Computed values

Calculations on elpasolite K₂NaInF₆ with an optimally tuned hybrid (PBE-based) yield an optimally tuned short-range exact-exchange fraction of 43.1 % and a spread of the WF selected for tuning of 0.64 Å².